Simulation summary

| crystal | system | method | remark | initial-state chemical shift of the Ga 1s binding energy from its mean in the defect-free film [eV] | change in the atom's initial-state Ga 1s binding energy on introducing the defect [eV] |
|---|---|---|---|---|---|
| amorphous InGaO_x (In/Ga = 1/5) | Ga atom (bonded to 5 O; 2.63 Å from the defect) at an O vacancy holding one H (charge -1; as H on metal; the missing O was bonded to 1 In and 2 Ga; nearest metals Ga at 1.6 Å, In at 1.7 Å, Ga at 2.2 Å, Ga at 3.3 Å and In at 3.4 Å) | DFT (r2SCAN) | not checked against measurements; a learned potential made the glass; metals trap two of the electrons, and in HSE06 such forms are almost never as stable as charge +1; includes a lasting rearrangement of the glass; without the cell's charged background, about 0.2 eV higher per unit of positive charge; with the core hole its sign may differ | -0.15 | -0.15 |
| a-In–Ga–Zn–O with cation ratio In:Ga:Zn = 1:3:6 | Ga atom (bonded to 4 O; 3.65 Å from the defect) at interstitial H (charge -1; as a hydroxyl; nearest metals Zn at 2.5 Å, Ga at 2.5 Å, Zn at 2.5 Å, Ga at 2.7 Å and Zn at 3.0 Å) | DFT (r2SCAN) | not checked against measurements; a learned potential made the glass; metals trap two of the electrons, and in HSE06 such forms are almost never as stable as charge +1; includes a lasting rearrangement of the glass; without the cell's charged background, about 0.2 eV higher per unit of positive charge; with the core hole its sign may differ | -0.02 | -0.10 |
| a-In–Ga–Zn–O with cation ratio In:Ga:Zn = 1:4:1 | Ga atom (bonded to 5 O; 3.78 Å from the defect) at an O vacancy holding one H (charge -1; as H on metal; the missing O was bonded to 1 In, 1 Ga and 2 Zn; nearest metals Zn at 1.9 Å, Zn at 2.0 Å, Ga at 2.2 Å, In at 2.2 Å and Ga at 3.4 Å) | DFT (r2SCAN) | not checked against measurements; a learned potential made the glass; metals trap two of the electrons, and in HSE06 such forms are almost never as stable as charge +1; includes a lasting rearrangement of the glass; without the cell's charged background, about 0.2 eV higher per unit of positive charge; with the core hole its sign may differ | 0.39 | 0.52 |
| amorphous GaZnO_x (Ga/Zn = 2/1) | Ga atom (bonded to 4 O; 3.80 Å from the defect) at an O vacancy with one H 3.4 Å away (charge +1; as H on metal; the missing O was bonded to 2 Ga and 1 Zn; the metals nearest to the vacant site are Ga at 1.7 Å, Ga at 2.0 Å, Zn at 2.1 Å, Ga at 3.3 Å and Zn at 3.4 Å) | DFT (r2SCAN) | not checked against measurements; a learned potential made the glass; without the cell's charged background, about 0.2 eV higher per unit of positive charge; with the core hole its sign may differ | -0.20 | -0.39 |